Simulation summary

With r2SCAN, we obtain for an O atom (bonded to 1 In and 3 Zn at 1.95 to 2.11 Å) in amorphous In-Zn oxide (In:Zn = 1:3) (defect-free, quenched sample 4) (remark: such values missed their lab check; a learned potential made the glass) a quadrupole coupling C_Q of ¹⁷O of -1.75 MHz and a field-gradient asymmetry η of 0.56.